Calculated properties

We ran r²SCAN on a (10-1)-oriented Ta5NbC6 surface in C2/m and found that its E_vac − EF is 3.6 eV.
We ran r²SCAN on a (0001)-oriented In3Te2 surface in R-3m and found that its E_vac − EF is 4.2 eV.
When the (11-22) surface of Hf3Zr2Ge3 in P63/mcm is calculated with r²SCAN, the E_vac − EF is 3.8 eV.
When a (101)-oriented Sc2IrGa8 surface in P4/mmm is calculated with r²SCAN, the E_vac − EF is 4.1 eV.
We ran r²SCAN on a (10-10)-oriented Tm3Mg2Al surface in P-3m1 and found that its E_vac − EF is 3.5 eV.
We ran r²SCAN on the (210) surface of FeB-type TiSi in Pnma and found that its E_vac − EF is 4.4 eV.
We ran r²SCAN on a (100)-oriented Rh3SnBi2 surface in Cmcm and found that its E_vac − EF is 4.5 eV.
When the (111) surface of Ta5Ge3 in I4/mcm is calculated with r²SCAN, the E_vac − EF is 4.3 eV.
We ran r2SCAN+rVV10 on a (111)-oriented RbCuTe2 surface in P4/nmm and found that its E_vac − EF is 4.3 eV.
We ran r²SCAN on the (001) surface of GdMo5O8 in P21/c and found that its E_vac − EF is 4.6 eV.
We ran r²SCAN on a (211)-oriented Heusler Ru2FeSi surface and found that its E_vac − EF is 4.4 eV.
When a (10-10)-oriented Ce5Ge3C surface in P63/mcm is calculated with r²SCAN, the E_vac − EF is 4.0 eV.
When the (110) surface of ThSi2 in I41/amd is calculated with r²SCAN, the E_vac − EF is 3.7 eV.
When a (151)-oriented TiNb4C4 surface in C2/m is calculated with r²SCAN, the E_vac − EF is 3.8 eV.
We ran r²SCAN on a (01-15)-oriented Mg4Ag3Sn surface in R-3m and found that its E_vac − EF is 3.9 eV.
When a (111)-oriented LaAgSb2 surface in P4/nmm is calculated with r2SCAN+rVV10, the E_vac − EF is 3.9 eV.
We ran r²SCAN on the (210) surface of Gd2Ni2Zn in P4/mbm and found that its E_vac − EF is 3.3 eV.
We ran r²SCAN on a (130)-oriented Ti4GaN2 surface in Cmcm and found that its E_vac − EF is 3.8 eV.
We ran r²SCAN on a (112)-oriented ZrIn3 surface in I4/mmm and found that its E_vac − EF is 4.1 eV.
When a (211)-oriented YOsB4 surface in Pbam is calculated with r2SCAN+rVV10, the E_vac − EF is 4.3 eV.
When a (21-30)-oriented Tb5NiPb3 surface in P63/mcm (treated as non-magnetic) is calculated with r²SCAN, the E_vac − EF is 3.9 eV.
When the (211) surface of Cu3Ge in Pm-3m is calculated with r²SCAN, the E_vac − EF is 4.7 eV. When Cu3Ge (ε1 (orthorhombic), Pmmn) is measured, the work function is 4.47 eV (film, epitaxial on c-plane sapphire, twinned, average over surface, KPFM).
When a (10-12)-oriented Ti4TaGe3 surface in P-31m is calculated with r²SCAN, the E_vac − EF is 4.2 eV.
We ran r²SCAN on a (12-32)-oriented Zr2IrAl3 surface in R-3m and found that its E_vac − EF is 3.9 eV.
We ran r²SCAN on a (11-24)-oriented NdZnIn surface in P63/mmc and found that its E_vac − EF is 3.6 eV.
When a (112)-oriented Y3Pd12Bi surface in P4/mmm is calculated with r²SCAN, the E_vac − EF is 4.0 eV.
We ran r2SCAN+rVV10 on a (211)-oriented L12 Pd3Sn surface in Pm-3m and found that its E_vac − EF is 4.6 eV.
When the (110) surface of AgSn2Sb3 in Immm is calculated with r²SCAN, the E_vac − EF is 4.4 eV.
We ran r²SCAN on a (10-12)-oriented Ti3C2P surface in P63/mmc and found that its E_vac − EF is 3.5 eV.
We ran r²SCAN on a (100)-oriented ScTi2N surface in Cmmm and found that its E_vac − EF is 3.7 eV.
We ran r²SCAN on a (332)-oriented cobalt distannide surface in I4/mcm and found that its E_vac − EF is 4.4 eV.
We ran r2SCAN+rVV10 on a (110)-oriented Lu3SnC surface in Pm-3m and found that its E_vac − EF is 3.0 eV.